Rb2K2AgAuP2 (Pm), -0.75% biaxial strain in the (010) plane by r2SCAN => calculated lowest direct bandgap 1.280 eV
oxygen (C2/c, monoclinic) by HSE06+D3(BJ) => calculated lowest direct bandgap 0.744 eV
PbHg3SeTe3 (Pmm2) by r2SCAN+D3(BJ) => calculated lowest direct bandgap 1.066 eV
In$_2$Ga$_2$P$_3$As (Pm, monoclinic) by r2SCAN+D3(BJ) => calculated lowest direct bandgap 0.713 eV